First-principles data

formula & symmetry & case & functional & remark & work function [eV] \\
\hline
TaW$_5$Mo$_6$ & Immm, #71 & (001) slab, 13.4 Å film & r2SCAN & - & 4.66 \\
ScMnRuSi$_2$ & I$\bar{4}$m2, #119 & (100) slab, 3.9 Å film & PBEsol & - & 4.47 \\
PbSnSe2 & R3m & sheet, 2 layers & LAK & doubtful & 5.25 \\
AgZn$_2$Ga & P4/mmm, #123 & (110) slab, 7.2 Å film & LDA & - & 4.63 \\
Hf$_3$VAl$_2$C$_2$ & P3m1, #156 & (11$\bar{2}$0) slab, 7.9 Å film & PBEsol & - & 3.35 \\
Sr$_2$CaAg$_3$ & P$\bar{3}$m1, #164 & (10$\bar{1}$0) slab, 9.3 Å film & PBEsol & - & 2.78 \\
YbPt$_2$B & P6$_2$22, #180 & (11$\bar{2}$0) slab, 8.9 Å film & HSE06 & - & 3.92 \\
ErHCl & R-3m & sheet, 1 layer & rVV10+SOC & - & 4.55 \\